## CsTlFBr [P4mm]
GGA-PBE results
theoretical VBM–CBM gap: 2.78 eV